DFT results

formula & symmetry & system & method & shortest In-N distance (among the unstrained crystal's neighbours, at the highest stress) [Å] & longest In-N distance (among the unstrained crystal's neighbours, at the highest stress) [Å] \\
\hline
InN (indium(III) nitride) & P63mc & wurtzite-type, stretched along [10-10] with transverse and shear stresses relaxed to zero & r²SCAN & 2.19 & 2.31 \\